Q: What does hybrid DFT (HSE06) give for Cs2SnBr3I3 (Fmm2) (+0.75% (001) biaxial strain)?
A: The calculated minimum direct band gap is 1.421 eV.
When unstrained Cs2SnBr3I3 (cubic, Fm-3m) is measured, the band gap is 1.43 eV.

Q: What does PBE0 give for ScCu2InO4 (C2/m) (+3% biaxial strain in the (010) plane, other dimensions held)?
A: The calculated minimum direct band gap is 3.162 eV.

Task: estimate the r²SCANh result for Zr2PtNiGe2 (P-4m2).
Answer: calculated minimum direct band gap 1.249 eV

Task: estimate the DFT (PBEsol) result for PbZr3O4F6 (Fm-3m) (at 4 gigapascals).
Answer: calculated minimum direct band gap 3.466 eV